## Ba3 S6 Y2 [No. 139]
PET-MAD-S 1.6+D3(BJ) (machine-learned potential) results
ΔE<sub>f</sub>: -2.48 eV/atom

## Co1 Ni1 Si6 Ti1 [No. 44]
SevenNet-l3i5 (machine-learned potential) results
ΔE<sub>f</sub>: -0.38 eV/atom

## Ag4 Na1 Sb2 [No. 166]
PET-OMAD-S (machine-learned potential) results
ΔE<sub>f</sub>: -0.08 eV/atom

## C1 Se6 Sn2 [No. 21]
SevenNet-l3i5 (machine-learned potential) results
remark: doubtful: it relaxed to a cell whose proportions differ from the given one's by over 8%
ΔE<sub>f</sub>: 0.20 eV/atom